## LiH2C5O4 (space group P-1)
r²SCAN results
√⟨u²⟩ per Cartesian component for Li at 0 K: 0.084 Å
√⟨u²⟩ per Cartesian component for H at 0 K: 0.126 Å
√⟨u²⟩ per Cartesian component for C at 0 K: 0.059 Å
√⟨u²⟩ per Cartesian component for O at 0 K: 0.072 Å

## CaO8V2Zr (space group I-4m2)
r²SCAN results
√⟨u²⟩ per Cartesian component for Ca at 0 K: 0.044 Å
√⟨u²⟩ per Cartesian component for Zr at 0 K: 0.034 Å
√⟨u²⟩ per Cartesian component for V at 0 K: 0.037 Å
√⟨u²⟩ per Cartesian component for O at 0 K: 0.061 Å

## GaPd2Y (space group Pnma)
r²SCAN results
√⟨u²⟩ per Cartesian component for Y at 0 K: 0.043 Å
√⟨u²⟩ per Cartesian component for Pd at 0 K: 0.040 Å
√⟨u²⟩ per Cartesian component for Ga at 0 K: 0.041 Å

## CuC4N2H4Cl2 (space group C2/m)
r2SCAN+rVV10 results
√⟨u²⟩ per Cartesian component for Cu at 0 K: 0.050 Å
√⟨u²⟩ per Cartesian component for C at 0 K: 0.065 Å
√⟨u²⟩ per Cartesian component for N at 0 K: 0.060 Å
√⟨u²⟩ per Cartesian component for H at 0 K: 0.137 Å
√⟨u²⟩ per Cartesian component for Cl at 0 K: 0.061 Å

## MoNbO6Sn (space group P42nm)
r2SCAN+U results
√⟨u²⟩ per Cartesian component for Sn at 0 K: 0.030 Å
√⟨u²⟩ per Cartesian component for Nb at 0 K: 0.032 Å
√⟨u²⟩ per Cartesian component for Mo at 0 K: 0.031 Å
√⟨u²⟩ per Cartesian component for O at 0 K: 0.054 Å

## Co2FeO4 (space group Imma)
r2SCAN+U results
√⟨u²⟩ per Cartesian component for Co at 0 K: 0.037 Å
√⟨u²⟩ per Cartesian component for Fe at 0 K: 0.039 Å
√⟨u²⟩ per Cartesian component for O at 0 K: 0.051 Å

## AgAsCa (space group Pnma)
r²SCAN results
√⟨u²⟩ per Cartesian component for Ca at 0 K: 0.051 Å
√⟨u²⟩ per Cartesian component for Ag at 0 K: 0.047 Å
√⟨u²⟩ per Cartesian component for As at 0 K: 0.042 Å

## Ga2InN3 (space group Cc)
r²SCAN results
√⟨u²⟩ per Cartesian component for In at 0 K: 0.033 Å
√⟨u²⟩ per Cartesian component for Ga at 0 K: 0.036 Å
√⟨u²⟩ per Cartesian component for N at 0 K: 0.050 Å

## CsRbS4W (space group P21/m)
r2SCAN+rVV10 results
√⟨u²⟩ per Cartesian component for Cs at 0 K: 0.052 Å
√⟨u²⟩ per Cartesian component for Rb at 0 K: 0.056 Å
√⟨u²⟩ per Cartesian component for W at 0 K: 0.038 Å
√⟨u²⟩ per Cartesian component for S at 0 K: 0.065 Å

## GeO4Th (space group I41/a)
r²SCAN results
√⟨u²⟩ per Cartesian component for Th at 0 K: 0.027 Å
√⟨u²⟩ per Cartesian component for Ge at 0 K: 0.033 Å
√⟨u²⟩ per Cartesian component for O at 0 K: 0.056 Å

## Cu2FeS4Sn (space group P-42m)
r²SCAN results
√⟨u²⟩ per Cartesian component for Cu at 0 K: 0.053 Å
√⟨u²⟩ per Cartesian component for Fe at 0 K: 0.048 Å
√⟨u²⟩ per Cartesian component for Sn at 0 K: 0.039 Å
√⟨u²⟩ per Cartesian component for S at 0 K: 0.051 Å

## MnO6RhTe (space group P-31c)
r2SCAN+U results
√⟨u²⟩ per Cartesian component for Mn at 0 K: 0.043 Å
√⟨u²⟩ per Cartesian component for Rh at 0 K: 0.031 Å
√⟨u²⟩ per Cartesian component for Te at 0 K: 0.029 Å
√⟨u²⟩ per Cartesian component for O at 0 K: 0.054 Å

## Ag2CdO4 (space group I41/a)
r²SCAN results
√⟨u²⟩ per Cartesian component for Ag at 0 K: 0.033 Å
√⟨u²⟩ per Cartesian component for Cd at 0 K: 0.039 Å
√⟨u²⟩ per Cartesian component for O at 0 K: 0.056 Å

## CoF6SrZn (space group P-31c)
r2SCAN+U results
√⟨u²⟩ per Cartesian component for Sr at 0 K: 0.043 Å
√⟨u²⟩ per Cartesian component for Zn at 0 K: 0.044 Å
√⟨u²⟩ per Cartesian component for Co at 0 K: 0.044 Å
√⟨u²⟩ per Cartesian component for F at 0 K: 0.068 Å

## MgNaSb (space group P4/nmm)
r2SCAN+rVV10 results
√⟨u²⟩ per Cartesian component for Na at 0 K: 0.083 Å
√⟨u²⟩ per Cartesian component for Mg at 0 K: 0.060 Å
√⟨u²⟩ per Cartesian component for Sb at 0 K: 0.041 Å

## Ag2BInSe4 (space group I-4)
r²SCAN results
√⟨u²⟩ per Cartesian component for Ag at 0 K: 0.056 Å
√⟨u²⟩ per Cartesian component for In at 0 K: 0.043 Å
√⟨u²⟩ per Cartesian component for B at 0 K: 0.061 Å
√⟨u²⟩ per Cartesian component for Se at 0 K: 0.045 Å

## AsO4P (space group Pnma)
r2SCAN+rVV10 results
√⟨u²⟩ per Cartesian component for As at 0 K: 0.041 Å
√⟨u²⟩ per Cartesian component for P at 0 K: 0.042 Å
√⟨u²⟩ per Cartesian component for O at 0 K: 0.060 Å

## CSnY3 (space group Pm-3m)
r²SCAN results
√⟨u²⟩ per Cartesian component for Y at 0 K: 0.039 Å
√⟨u²⟩ per Cartesian component for Sn at 0 K: 0.039 Å
√⟨u²⟩ per Cartesian component for C at 0 K: 0.058 Å

## AgI (space group P63mc)
r2SCAN+rVV10 results
√⟨u²⟩ per Cartesian component for Ag at 0 K: 0.056 Å
√⟨u²⟩ per Cartesian component for I at 0 K: 0.048 Å

## F6LiNaSi (space group P312)
r²SCAN results
√⟨u²⟩ per Cartesian component for Na at 0 K: 0.066 Å
√⟨u²⟩ per Cartesian component for Li at 0 K: 0.087 Å
√⟨u²⟩ per Cartesian component for Si at 0 K: 0.046 Å
√⟨u²⟩ per Cartesian component for F at 0 K: 0.063 Å

## defect chalcopyrite HgIn2Te4
r2SCAN+rVV10 results
√⟨u²⟩ per Cartesian component for Hg at 0 K: 0.045 Å
√⟨u²⟩ per Cartesian component for In at 0 K: 0.044 Å
√⟨u²⟩ per Cartesian component for Te at 0 K: 0.043 Å

## GeLaS3 (space group P21/c)
r²SCAN results
√⟨u²⟩ per Cartesian component for La at 0 K: 0.039 Å
√⟨u²⟩ per Cartesian component for Ge at 0 K: 0.042 Å
√⟨u²⟩ per Cartesian component for S at 0 K: 0.055 Å

## KSmS2 (space group R-3m)
r2SCAN+rVV10 results
√⟨u²⟩ per Cartesian component for K at 0 K: 0.060 Å
√⟨u²⟩ per Cartesian component for Sm at 0 K: 0.035 Å
√⟨u²⟩ per Cartesian component for S at 0 K: 0.052 Å

## ErNbO4 (space group C2/c)
r²SCAN results
√⟨u²⟩ per Cartesian component for Er at 0 K: 0.030 Å
√⟨u²⟩ per Cartesian component for Nb at 0 K: 0.032 Å
√⟨u²⟩ per Cartesian component for O at 0 K: 0.055 Å